DFT results

Calculations on N interstitial at the Σ5 (210)[001] symmetric tilt GB in fcc Cu (one N atom per 0.14 nm² of boundary, pulled along its normal at 0 K with the lateral lattice held, 30-site bicrystal 3.6 Å across at its narrowest with boundaries 12 Å apart, strain counted from the clean bicrystal's length, tension positive) with RPBE (remark: a rearranged structure's, as it has already given way in part) yield a normal traction at 12% strain of 5.7 GPa, a normal traction at 15% strain of 8.3 GPa, a normal traction at 18% strain of 10.4 GPa, a normal traction at 21% strain of 11.8 GPa, a normal traction at 24% strain of 10.0 GPa and a normal traction at 27% strain of 11.2 GPa.
With ωB97M-V//ωB97X-D3(BJ), we obtain for the gas-phase adduct of InF3 with SiH2Cl2 preceding the silylation step that forms In(SiHCl2)F2 and HF (singlet) (remark: not checked against measurements) a relative enthalpy ΔH at 298 K (isolated reactants taken as zero) of -60.7 kJ/mol.
With HSE06 on r2SCAN+rVV10 geometries, we obtain for wurtzite ZnO with Ca on 25% of the cation sites ((0001) film at 0% biaxial strain, one quasi-random Zn36Ca12O48 cell, lowest unconstrained path found for polarization reversal in 48 formula units) (remark: not checked against measurements) an energy barrier to polarisation reversal, ΔEb of 38.0 meV per formula unit.
With r2SCAN ΔSCF on r2SCAN+rVV10 geometries, we obtain for an F atom (bonded to As of the surface) of reacted SF6 (split into F3S (with no bond to the surface), F (on In), F (on As) and F (on Ga)) on bare In0.5Ga0.5As (110) substrate (coverage 0.69 per nm²) (remark: its lab check passed, but had no case like this; the alloy is an ordered stand-in; other products may be lower) a F 1s BE (vs. E_vac of the adsorbate-free surface, one-point calibration to experiment) of 689.30 eV.
With rev-vdW-DF2//r2SCAN+rVV10, we obtain for the etch reaction ZrF4(s) + 4 Htfac(g) → Zr(tfac)4(g) + 4 HF(g) (tfac = trifluoroacetylacetonate) of solid ZrF4 [C2/c] (remark: only r2SCAN+rVV10 has a lab check's verdict) an overall reaction energy per atom removed of 2.02 eV.
Calculations on the reaction SH* → S* + H* (decomposition of an adsorbed fragment; the group's H moves to a surface As atom that is three or more bonds from its site, and its S atom bonds to a surface Al atom that is two bonds from its site) at two bonded surface atoms (Al-SH and As-H) on otherwise clean AlAs(110) (1.36 nm² cell) with r2SCAN+rVV10 (remark: its k-points omit Γ, so the gap may be too wide) yield a theoretical initial band gap Eg of the thin slab with its surface states of 1.89 eV.
With DFT-LDA, we obtain for anatase TiO2 with 2 Y for Ti and 1 W for Ti in 16 formula units (lowest arrangement found, stress-free, space group P1, the ideal anatase cell's axes a ≤ b, single domain at 0 K and fixed strain) (remark: the same calculation in r2SCAN+rVV10 missed its lab check; seems to include a switch that may be irreversible; the cell is polar, so this may be a frozen ferroelectric's response) a large-signal permittivity along b over ±1 MV/cm of 78.0, a ΔPb at 1 MV/cm (stiffer polarity) of 3.89 μC cm⁻², a stored energy density at 1 MV/cm along the b axis for the stiffer field polarity of 1.92 J/cm³, a b-axis polarisation at 1 MV/cm relative to zero field (softer sense) of 9.74 μC cm⁻² and an energy stored per unit volume in a 1 MV/cm field along the softer of the ±b directions of 2.50 J/cm³.
Calculations on the gas-phase abstraction Co(EtCp)2 + H → Co(cyclo[C(CHCH3)CHCHCHCH])(EtCp) + H2 with transition-state theory with Eckart tunneling on ωB97M-V//ωB97X-D3(BJ) (remark: not checked against measurements) yield a high-pressure-limit log₁₀(reaction efficiency per collision) at 100 °C of -4.2, a high-pressure-limit log₁₀(reaction efficiency per collision) at 200 °C of -3.8, a high-pressure-limit log₁₀(reaction efficiency per collision) at 300 °C of -3.5 and a high-pressure-limit log₁₀(reaction efficiency per collision) at 400 °C of -3.3.